| crystal | case | functional | result |
|---|---|---|---|
| reaction Ir(acac)3* → Ir(CH3C(O)CC(CH3)O)(acac)2* + H* on Ir(111) precovered with 15.5 Si per nm² | 1.61 nm² cell, acac: acetylacetonate | rev-vdW-DF2 | C-H distance in the transition state (breaking bond) 1.67 Å; magnitude of the transition state's imaginary frequency (rigid slab) 795 cm-1; net Bader charge on the adsorbate in the transition state -2.04 e; zero-point correction to the forward barrier -0.19 eV |
| CH$_3$C(CH$_2$)C(CH$_3$)CHO(ads) → CH$_3$C(CH)C(CH$_3$)CHO(ads) + H(ads) on the Ru(10$\bar{1}$5) surface | - | rev-vdW-DF2 | C-H distance in the transition state (breaking bond) 1.66 Å; magnitude of the transition state's imaginary frequency (rigid slab) 926 cm-1; net Bader charge on the adsorbate in the transition state -0.70 e; zero-point correction to the forward barrier -0.16 eV |
| CH$_3$C(O)CHC(CH$_2$)O* + O* → CH$_2$C(O)CHC(CH$_2$)O* + OH* on Mo(321) | - | rev-vdW-DF2 | C-H distance in the transition state (breaking bond) 1.52 Å; H-O distance in the transition state (forming bond) 1.15 Å; magnitude of the transition state's imaginary frequency (rigid slab) 1121 cm-1; net Bader charge on the adsorbate in the transition state -2.45 e; zero-point correction to the forward barrier -0.12 eV |
| the reaction HCOO* → CO2* + H* on Rh(111) | - | rev-vdW-DF2 | C-H distance in the transition state (breaking bond) 1.42 Å; magnitude of the transition state's imaginary frequency (rigid slab) 518 cm-1; net Bader charge on the adsorbate in the transition state -0.63 e; zero-point correction to the forward barrier -0.17 eV |
| the reaction cyclo[CH(O)CH2CH2CHCHCH2CH2CH]* + O* → cyclo[C(O)CH2CH2CHCHCH2CH2CH]* + OH* on Cu(111) | - | rev-vdW-DF2 | C-H distance in the transition state (breaking bond) 1.28 Å; H-O distance in the transition state (forming bond) 1.36 Å; magnitude of the transition state's imaginary frequency (rigid slab) 1326 cm-1; net Bader charge on the adsorbate in the transition state -1.33 e; zero-point correction to the forward barrier -0.19 eV |